| crystal | theory | remark | zero-point energy change on adsorption [eV] | net Bader charge on the adsorbate [e] | work function change on adsorption (one adsorbate per 1.2 nm²) [eV] | highest harmonic wavenumber of the adsorbate [cm-1] |
|---|---|---|---|---|---|---|
| SiH2Br2 on Mo(111) | rev-vdW-DF2 | some starts fell apart, so it may be short-lived | -0.04 | -0.13 | -0.57 | 2150 |